DFT results

According to r2SCAN+U+rVV10, monoclinic TlFe2PdCl8 (C2/m, #12) has an electron effective mass along [010] of 3.0 m₀ and an effective electron mass in the a direction of 17 m₀.
According to r2SCAN+rVV10, orthorhombic Tb2TeS2 (Immm, #71) has an effective electron mass in the a direction of 0.21 m₀, a me*[001] of 0.69 m₀ and an electron effective mass along [010] of 1.3 m₀.
According to DFT (r2SCAN), B-type thulium(III) oxide has an effective mass of electrons at an angle of 20° to [10−1] of 0.81 m₀, an electron effective mass along [010] of 1.0 m₀ and an effective mass of electrons at an angle of 8° to [101] of 1.5 m₀.
According to r2SCAN+rVV10, triclinic C14H10FNOS (P-1, #2) has an effective mass of electrons at an angle of 14° to [1−10] of 26 m₀ and a me* at 20° from the (010) plane normal of 27 m₀.
According to r2SCAN+U, CaV2(PO4)2 (C2/c) has an electron effective mass along [010] of 0.59 m₀, an effective mass mn* for electrons 10° away from the a axis of 3.6 m₀ and an effective mass of electrons at an angle of 10° to the normal of the ab plane of 8.0 m₀.
At the r2SCAN+rVV10 level, orthorhombic Cs2AuTaS4 (Fddd, #70) shows an effective electron mass in the a direction of 0.71 m₀, an electron effective mass along [010] of 2.0 m₀ and a me*[001] of 3.8 m₀.
According to r2SCAN+U+rVV10, monoclinic RbCuVCl6 (C2, #5) has an electron effective mass along [101] of 7.6 m₀, an electron effective mass along [010] of 10 m₀ and an effective mass of electrons at an angle of 5° to [10−1] of 26 m₀.
At the r2SCAN+rVV10 level, monoclinic Cs2ThI4Br2 (C2/m, #12) shows an electron effective mass along [010] of 3.2 m₀, an effective mass of electrons at an angle of 14° to [10−1] of 6.0 m₀ and an effective mass of electrons at an angle of 24° to [101] of 28 m₀.